Simulation summary

PBEsol on rescaled r2SCAN geometries predicts that Cu on one Al site paired with F displaced from the center of a second, vacant Al site in Al in Fm-3m (108-site supercell, 4.51 Å apart, on lattice sites 4.88 Å apart, sharing 1 host neighbour, F beside 3 Al) (remark: the same calculation in r2SCAN missed its lab check on indium's pairs in Cu and Ag; takes r2SCAN's k-mesh correction, which is too large for this functional; may include binding to the vacancy beside F; may not be converged with the k-mesh) has a binding energy of the complex (positive if association is favoured) of 0.076 eV.
RPBE on rescaled rev-vdW-DF2 geometries predicts that F_Rh in Rh(110) (site depth 4.0 Å) (remark: the same calculation in rev-vdW-DF2 missed its lab check on pure metals) has an E_sub (F from HF(g) − ½H2(g), Rh to Rh(s)) of 3.80 eV and a segregation energy E_seg with respect to the same type of site at a depth of 5.2 Å (negative if this site is favoured) of 0.03 eV.
GGA-PBEsol gives ZrO2:Si in the polar orthorhombic phase at 6.25% cation substitution, the dopants filling adjacent (010) cation planes in turn (stress-free, Zr30Si2O64 cell) (remark: not checked against measurements) an isotropic aggregate bulk modulus, (KV + KR)/2 of 193 GPa and a VRH shear modulus of 86 GPa.
B2GP-PLYP-D3(BJ)//ωB97X-D3(BJ) predicts that gaseous ScH2(NH2) (name: amidodihydridoscandium) (remark: not checked against measurements) has a vertical IP of 9.47 eV, an adiabatic ionization energy (AIE) including structural rearrangement of the cation of 6.96 eV, an EA_vert of 0.21 eV, an EA_adiab of 0.48 eV and a vertical detachment energy of the anion of 0.64 eV.
r²SCAN predicts that SrNi2Ge in P6_3/mmc (remark: not checked against measurements) has a total Fermi surface area, summed over both spins of 28.4 Å⁻², a mean Fermi velocity vF of 6.32 ×10⁵ m/s and a Fermi-level DOS per atom of 0.549 states/(eV atom).
r²SCAN predicts that a Zn atom (bonded to 4 O; 3.99 Å from the defect) at interstitial H (charge -1; as H on metal; nearest metals In at 1.8 Å, In at 2.5 Å, In at 2.9 Å, In at 3.2 Å and Zn at 3.3 Å) in amorphous In-Ga-Zn oxide (In:Ga:Zn = 2:1:3) (remark: not checked against measurements; a learned potential made the glass; usually not the lowest form at this charge; without the cell's charged background, about 0.2 eV higher per unit of positive charge; with the core hole its sign may differ) has an initial-state zinc 1s core-electron binding energy minus its mean value in the film without defects of 0.30 eV and an initial-state chemical shift of the Zn 1s XPS binding energy from the same atom's defect-free value of 0.16 eV.
r²SCAN predicts that the B–F complex (BMg–FO) in rock-salt MgO (charge +1, Cs symmetry, local vibrational mode: the 2nd highest of 3) has a kinetic energy distribution (KED) fraction for the B atom in the defect of 0.62, a proportion of the vibrational mode's kinetic energy carried by an O neighbour 1.55 Å away from the B of the defect (greater share of 2 such neighbours) of 0.09, a mode kinetic energy fraction on O at 1.55 Å from the defect B atom (lower value of 2 such neighbors) of 0.08, a fraction of the mode's kinetic energy on one O atom 1.52 Å from the defect B atom of 0.04 and an angular deviation from ⟨110⟩ of the motion of the boron atom in the defect of 6 deg.
r2SCAN ΔSCF on r2SCAN+rVV10 geometries gives a C atom (in C5MoO5; bonded to O and Mo; one of 2 alike) of reacted Mo(CO)6 (split into C5MoO5 (on Al and Ru) and CO (on Al and Ru)) on clean RuAl(110) (coverage 1.00 per nm²) (remark: not checked against measurements; other products may be lower) a chemical shift ΔEb of the C 1s photoelectron line after adding the work function of the surface without adsorbates, taking C attached to O and Mo in gas-phase Mo hexacarbonyl as zero of -2.93 eV, an initial-state part of the C 1s shift (relative to C bonded to O and Mo in gaseous hexacarbonylmolybdenum, after adding the adsorbate-free surface's work function) of -0.49 eV and a final-state (screening) part of the C 1s shift (relative to C bonded to O and Mo in gaseous hexacarbonylmolybdenum, after adding the adsorbate-free surface's work function) of -2.44 eV.